DFT results

Q: What does r²SCAN ΔSCF on r²SCAN+rVV10 geometries give for a surface Ta atom (bonded to 5 N, and to N of the adsorbate; 0.6 Å below the adsorbate-free surface's top heavy atom; one of 2 alike) beside intact adsorbed SiH2(NHtBu)2 on bare cubic TaN(100), distorted (coverage 0.65 per nm²) (remark: its lab check passed, but had no case like this; the thin slab distorts; the surface is metastable, as it has a lower form; the slab is probably too thin, so it may be 0.4 eV off)?
A: The Ta 4f7/2 binding energy shift relative to the substrate peak is -0.24 eV, the initial-state contribution to the Ta 4f7/2 core-level shift relative to the substrate peak is -0.36 eV and the Ta 4f7/2 XPS shift due to final-state effects, measured from the substrate's own peak is 0.12 eV.

Task: estimate the HSE06 ΔSCF on r²SCAN+rVV10 geometries result for a surface Ta atom (bonded to 5 O, and to N of the adsorbate; 3.7 Å below the adsorbate-free surface's top heavy atom) beside intact adsorbed pyridine on amorphous Ta₂O₅ surface with OH at an areal density of 4.7 nm⁻² (surface coverage 0.79 nm⁻²) (remark: its lab check passed, but had no case like this; one small patch, and a learned potential made the glass; the surface is metastable, as it has a lower form; less sure for a transition metal in a compound).
Answer: Ta 4f7/2 binding energy shift relative to the substrate peak -0.31 eV